Computed values

1. the gas-phase dissociative electron attachment e⁻ + nPrNH2 → CH3CH2CH2NH + H⁻, parent molecule: propylamine: PBE0-D3(BJ)//ωB97X-D3(BJ) (remark: not checked against measurements) 0 K thermochemical threshold energy 3.46 eV
2. the gas-phase dissociative electron attachment e⁻ + SiCl2(OH) → SiCl2⁻ + OH: PBE0-D3(BJ)//ωB97X-D3(BJ) (remark: not checked against measurements) 0 K thermochemical threshold energy 2.29 eV
3. gas-phase dissociative electron attachment e⁻ + Ge(allyl)Me3 → Ge(allyl)Me2⁻ + CH3: r²SCAN-D4//ωB97X-D3(BJ) (remark: not checked against measurements) 0 K thermochemical threshold energy 1.73 eV
4. reaction MoCl4I(g) + e⁻ → MoCl4(g) + I⁻(g): PBE0-D3(BJ)//ωB97X-D3(BJ) (remark: not checked against measurements) 0 K thermochemical threshold energy -2.28 eV
5. the gas-phase dissociative electron attachment e⁻ + BuPO3H2 → CH3CH2CH2CH2PO2OH + H⁻, parent molecule: butylphosphonic acid: r²SCAN-D4//ωB97X-D3(BJ) (remark: not checked against measurements) 0 K thermochemical threshold energy 3.74 eV
6. gas-phase ion-pair formation e⁻ + GeMe2(tBu) → GeMe(tBu)⁺ + CH3⁻ + e⁻: ωB97M-V//ωB97X-D3(BJ) (remark: not checked against measurements) 0 K thermochemical threshold energy 9.43 eV
7. ionizing collision of an electron with a free TeOCl molecule producing TeO + Cl⁺ + 2e: ωB97M-V//ωB97X-D3(BJ) (remark: not checked against measurements) 0 K thermochemical threshold energy 15.54 eV
8. gas-phase dissociative ionization e⁻ + SnH3Ph → SnH2Ph + H⁺ + 2 e⁻: PBE0-D3(BJ)//ωB97X-D3(BJ) (remark: not checked against measurements) 0 K thermochemical threshold energy 16.69 eV